According to r2SCAN+rVV10, monoclinic cadmium tellurate (P2₁/c) has an energy above the lowest-energy combination of other phases of -31 meV/atom. According to r2SCAN+rVV10, monoclinic Cs₂CdBr₆ (P2/m) has an energy above the lowest-energy combination of other phases of 31 meV/atom. At the r2SCAN level, orthorhombic LaTh₂GaAs₂ (Imm2) shows an energy above the lowest-energy combination of other phases of 92 meV/atom and a density of states at the Fermi energy of 0.34 per eV per atom. At the r2SCAN level, tetragonal ordered Ba₀.₅Sr₀.₅HfO₃ (I4̄2m) shows an energy above the lowest-energy combination of other phases of 14 meV/atom. According to r2SCAN+rVV10, tetragonal ScPdSb (P4/nmm) has an energy above the lowest-energy combination of other phases of 124 meV/atom and a density of states at the Fermi energy of 0.16 per eV per atom. According to r2SCAN, AcSi2P2N7 (Pmn21) has an energy above the lowest-energy combination of other phases of -64 meV/atom. At the r2SCAN level, BaTh2Cu6 (P6/mmm) shows an energy above the lowest-energy combination of other phases of 19 meV/atom. According to r2SCAN, rhombohedral GaAl₂RhO₆ (R3̄) has an energy above the lowest-energy combination of other phases of 41 meV/atom.